BaCu2SiTe3Se (Cm) by SevenNet-l3i5 (machine-learned potential) -> ΔHf -0.52 eV/atom
Bi3AlSe6 (R3m) by LDA (remark: doubtful: it includes the strain energy of another functional's geometry) -> ΔHf -0.43 eV/atom
tetragonal TaCu3 (P4/mmm) by SG4 -> ΔHf 0.09 eV/atom
monoclinic ordered In0.5Ga0.5N (Cm) by r2SCAN -> ΔHf -0.32 eV/atom
triclinic In3GaAl2P2As4 (P1) by PBEsol -> ΔHf -0.31 eV/atom
MgZn4S2Se3 (R3m) by rVV10 (remark: doubtful: it includes the strain energy of another functional's geometry) -> ΔHf -0.89 eV/atom
orthorhombic LaZnAl (Imm2) by PET-MAD-S 1.6 (machine-learned potential) -> ΔHf -0.50 eV/atom
monoclinic ordered Mg0.5Cd0.5GeBiAs (C2) by HSE06 (remark: doubtful: it includes the strain energy of another functional's geometry) -> ΔHf -0.05 eV/atom
LiAg3I4 (I-42m) by r²SCAN+D3(BJ) (remark: doubtful: it includes the strain energy of another functional's geometry) -> ΔHf -0.72 eV/atom
orthorhombic cobalt sulfarsenide (Pmn2_1) by LDA (remark: doubtful: it includes the strain energy of another functional's geometry) -> ΔHf -0.65 eV/atom
TiNb2N3 (Cm) by HSE06 (remark: doubtful: it includes the strain energy of another functional's geometry) -> ΔHf -1.33 eV/atom
rhombohedral ordered Rb0.5K0.5F (R-3m) by RPA@r²SCAN -> ΔHf -2.89 eV/atom